orthoferrite SmFeO3 (Pnma) by r²SCAN → mean atomic spin moment of iron including its induced spin density 4.72 μB
orthorhombic EuKPSe4 (#62) by r²SCAN+U → mean atomic spin moment of europium including its induced spin density 6.97 μB